Computed values

formula	space group	theory	calculated direct–fundamental bandgap difference (TASK) [eV]
NaLi2BrCl2	Cmc21	TASK	0.00
AgAl5S8	F-43m	TASK	0.00
alpha-BeO	-	TASK	0.00
RbBaBeF5	P3m1	TASK	0.00
Zn4N2BrCl	P21	TASK	0.01
Cs2RbYF6	P-1	TASK	0.11
Mg(SCN)2	C2/m	TASK	0.43
Zn2NBr	Pna21	TASK	0.00
Sr(SCN)2	C2/m	TASK	0.11
LiCuCN2	Cmme	TASK	0.32
Li3InP2	I-42d	TASK	0.00
AgHgPS4	Pc	TASK	0.14